Relaxed structures from a DFT study of these cases:
- solid Cr(tBu-dad)2; molecular crystal
- gaseous Cr(tBu-dad)2

They can include metastable forms, forms that only their symmetry keeps from distorting, and reference structures, such as a clean host or a free molecule. Many lattices were held, and may come from another functional.

The crystal (CrC20H40N4, net moment 8 μB), relaxed in rev-vdW-DF2 with the lattice free:
{"group": "P-1", "cell": {"a": 11.175, "b": 13.922, "c": 14.315, "alpha": 87.4, "beta": 82.38, "gamma": 88.48}, "sites": [["C", "2i", 0.0055, 0.9101, 0.7741], ["C", "2i", 0.0068, 0.6685, 0.2552], ["C", "2i", 0.0082, 0.6288, 0.0542], ["C", "2i", 0.0123, 0.2708, 0.9045], ["C", "2i", 0.0425, 0.8043, 0.0218], ["C", "2i", 0.0447, 0.0461, 0.6545], ["C", "2i", 0.0534, 0.0152, 0.2883], ["C", "2i", 0.065, 0.671, 0.3332], ["C", "2i", 0.1243, 0.068, 0.3547], ["C", "2i", 0.1356, 0.766, 0.5], ["C", "2i", 0.1376, 0.3655, 0.204], ["C", "2i", 0.1485, 0.2481, 0.8824], ["C", "2i", 0.1866, 0.9715, 0.142], ["C", "2i", 0.1956, 0.5581, 0.6892], ["C", "2i", 0.2032, 0.297, 0.4888], ["C", "2i", 0.2219, 0.7431, 0.4103], ["C", "2i", 0.2223, 0.6766, 0.8104], ["C", "2i", 0.272, 0.3919, 0.1904], ["C", "2i", 0.28, 0.9133, 0.098], ["C", "2i", 0.2831, 0.5944, 0.7534], ["C", "2i", 0.287, 0.474, 0.2546], ["C", "2i", 0.2896, 0.6474, 0.4268], ["C", "2i", 0.3106, 0.4268, 0.0873], ["C", "2i", 0.3138, 0.8233, 0.3911], ["C", "2i", 0.3175, 0.5129, 0.8217], ["C", "2i", 0.3279, 0.2578, 0.5079], ["C", "2i", 0.3317, 0.1484, 0.5019], ["C", "2i", 0.3374, 0.2256, 0.1674], ["C", "2i", 0.3381, 0.9345, 0.8119], ["C", "2i", 0.3525, 0.2845, 0.6065], ["C", "2i", 0.3588, 0.8831, 0.6452], ["C", "2i", 0.3959, 0.7354, 0.0113], ["C", "2i", 0.4118, 0.1503, 0.1876], ["C", "2i", 0.4283, 0.9124, 0.7241], ["C", "2i", 0.4295, 0.7813, 0.0998], ["C", "2i", 0.4448, 0.393, 0.4299], ["C", "2i", 0.4614, 0.5707, 0.6359], ["C", "2i", 0.4631, 0.1517, 0.9258], ["C", "2i", 0.4631, 0.7012, 0.1687], ["C", "2i", 0.4993, 0.0035, 0.6905], ["Cr", "2i", 0.1682, 0.8166, 0.2142], ["Cr", "2i", 0.4675, 0.2935, 0.3019], ["H", "2i", 0.0018, 0.7992, 0.9563], ["H", "2i", 0.0039, 0.105, 0.6149], ["H", "2i", 0.0255, 0.8777, 0.047], ["H", "2i", 0.03, 0.4281, 0.8955], ["H", "2i", 0.0346, 0.375, 0.0106], ["H", "2i", 0.0439, 0.6231, 0.3955], ["H", "2i", 0.0519, 0.9442, 0.8269], ["H", "2i", 0.0614, 0.1403, 0.1894], ["H", "2i", 0.0654, 0.1209, 0.3946], ["H", "2i", 0.0667, 0.3801, 0.7499], ["H", "2i", 0.0669, 0.7105, 0.5182], ["H", "2i", 0.0732, 0.8677, 0.7294], ["H", "2i", 0.0822, 0.4301, 0.1903], ["H", "2i", 0.0888, 0.8357, 0.4906], ["H", "2i", 0.1015, 0.0786, 0.7016], ["H", "2i", 0.1025, 0.0014, 0.6044], ["H", "2i", 0.1057, 0.6134, 0.0369], ["H", "2i", 0.1094, 0.3384, 0.277], ["H", "2i", 0.1109, 0.5351, 0.7317], ["H", "2i", 0.1179, 0.3101, 0.1559], ["H", "2i", 0.1323, 0.2668, 0.542], ["H", "2i", 0.1407, 0.7926, 0.0047], ["H", "2i", 0.1442, 0.6501, 0.8589], ["H", "2i", 0.1448, 0.0258, 0.0979], ["H", "2i", 0.1602, 0.017, 0.4057], ["H", "2i", 0.1632, 0.1764, 0.8524], ["H", "2i", 0.1734, 0.6158, 0.6388], ["H", "2i", 0.1861, 0.2776, 0.4181], ["H", "2i", 0.1874, 0.7705, 0.56], ["H", "2i", 0.1898, 0.7337, 0.7638], ["H", "2i", 0.1912, 0.2479, 0.9476], ["H", "2i", 0.1949, 0.3013, 0.8318], ["H", "2i", 0.1969, 0.3761, 0.4926], ["H", "2i", 0.2005, 0.1061, 0.3135], ["H", "2i", 0.2266, 0.5874, 0.4426], ["H", "2i", 0.2307, 0.5367, 0.2369], ["H", "2i", 0.2345, 0.4966, 0.6488], ["H", "2i", 0.2369, 0.4881, 0.8687], ["H", "2i", 0.2544, 0.4893, 0.0687], ["H", "2i", 0.2573, 0.1164, 0.5505], ["H", "2i", 0.2587, 0.4524, 0.329], ["H", "2i", 0.2686, 0.8937, 0.3822], ["H", "2i", 0.273, 0.2218, 0.1167], ["H", "2i", 0.2772, 0.9949, 0.7956], ["H", "2i", 0.2827, 0.8716, 0.8356], ["H", "2i", 0.2845, 0.252, 0.6608], ["H", "2i", 0.2865, 0.7077, 0.8521], ["H", "2i", 0.2963, 0.9418, 0.6278], ["H", "2i", 0.3013, 0.3701, 0.0376], ["H", "2i", 0.304, 0.9239, 0.0214], ["H", "2i", 0.3067, 0.8179, 0.6659], ["H", "2i", 0.3192, 0.687, 0.0313], ["H", "2i", 0.3227, 0.1288, 0.4296], ["H", "2i", 0.3416, 0.6523, 0.4866], ["H", "2i", 0.3476, 0.3629, 0.6141], ["H", "2i", 0.3526, 0.6304, 0.3635], ["H", "2i", 0.3578, 0.4504, 0.7837], ["H", "2i", 0.3667, 0.8256, 0.4505], ["H", "2i", 0.3712, 0.7901, 0.9589], ["H", "2i", 0.3757, 0.8116, 0.3261], ["H", "2i", 0.3818, 0.4962, 0.2469], ["H", "2i", 0.3824, 0.4449, 0.4674], ["H", "2i", 0.3829, 0.5386, 0.8658], ["H", "2i", 0.3834, 0.6581, 0.1948], ["H", "2i", 0.3847, 0.192, 0.9604], ["H", "2i", 0.3858, 0.9551, 0.8703], ["H", "2i", 0.4058, 0.4487, 0.0777], ["H", "2i", 0.4106, 0.0806, 0.1558], ["H", "2i", 0.4176, 0.1179, 0.5207], ["H", "2i", 0.4212, 0.8679, 0.5813], ["H", "2i", 0.4359, 0.0631, 0.6773], ["H", "2i", 0.4382, 0.1211, 0.8616], ["H", "2i", 0.4411, 0.0086, 0.3756], ["H", "2i", 0.4429, 0.2584, 0.6195], ["H", "2i", 0.4447, 0.9735, 0.2572], ["H", "2i", 0.4555, 0.4922, 0.6465], ["H", "2i", 0.4667, 0.3463, 0.8673], ["H", "2i", 0.4729, 0.6937, 0.9765], ["H", "2i", 0.4841, 0.0923, 0.975], ["H", "2i", 0.4985, 0.7307, 0.2294], ["N", "2i", 0.0467, 0.733, 0.1822], ["N", "2i", 0.1385, 0.9497, 0.233], ["N", "2i", 0.1539, 0.7381, 0.3282], ["N", "2i", 0.3255, 0.8368, 0.1468], ["N", "2i", 0.3485, 0.308, 0.2152], ["N", "2i", 0.392, 0.6318, 0.6943], ["N", "2i", 0.4235, 0.2965, 0.4356], ["N", "2i", 0.488, 0.1675, 0.2527]]}

A free molecule (20 C, 1 Cr, 40 H and 4 N atoms, net moment 2 μB), relaxed in rev-vdW-DF2:
65
pbc="F F F"
H 2.169 3.118 -0.135
H 0.087 3.526 1.291
H 4.095 2.027 -0.123
H 4.882 0.762 -1.1
H 3.966 0.321 0.371
H 1.821 1.662 -3.145
H 3.606 1.56 -3.192
H 2.807 2.832 -2.234
H 2.657 -1.334 -1.028
H 1.771 -0.781 -2.479
H 3.552 -0.816 -2.478
H -2.904 0.103 0.719
H -3.514 0.528 2.344
H -2.027 -0.445 2.157
H -2.119 3.782 1.162
H -3.574 2.935 1.739
H -2.93 2.6 0.108
H -0.783 1.258 3.628
H -2.32 2.151 3.795
H -0.855 2.992 3.234
H -0.335 0.512 -3.516
H -1.714 0.078 -4.566
H -0.618 -1.191 -3.98
H -2.632 -2.444 -2.942
H -3.733 -1.176 -3.542
H -3.706 -1.592 -1.803
H -3.368 0.852 -1.317
H -3.222 1.304 -3.035
H -1.902 1.693 -1.889
H -0.927 -3.329 2.753
H 0.585 -3.874 3.537
H 0.275 -4.261 1.823
H 1.069 -0.164 2.981
H 1.198 -1.459 4.211
H -0.397 -1.005 3.555
H 2.822 -2.756 2.87
H 2.813 -1.455 1.645
H 2.52 -3.152 1.164
H -0.256 -2.454 -2.267
H 0.94 -3.201 -0.306
C 1.409 2.356 0.039
C 0.296 2.575 0.801
N 1.514 1.093 -0.507
N -0.56 1.504 0.915
N -1.204 -0.788 -1.28
N 0.174 -1.649 0.979
C 3.99 0.998 -0.497
C 2.739 1.78 -2.548
C 2.665 -0.613 -1.859
C -2.605 0.39 1.738
C -2.652 2.82 1.147
C -1.41 2.043 3.184
C -1.111 -0.246 -3.704
C -3.083 -1.469 -2.702
C -2.665 0.945 -2.157
C 0.151 -3.49 2.6
C 0.665 -1.137 3.303
C 2.336 -2.401 1.948
C 2.713 0.825 -1.34
C -1.788 1.687 1.734
C -2.005 -0.401 -2.46
C 0.833 -2.175 2.193
C -0.463 -1.94 -1.32
C 0.23 -2.373 -0.183
Cr 0.034 -0.04 -0.036
